formula, space group, system, method, net reaction energy per atom removed [eV]
bulk LaCl3, P63/m, etch reaction LaCl3(s) + PEt3(g) → LaCl3(PEt3)(g), r²SCAN+rVV10, 2.13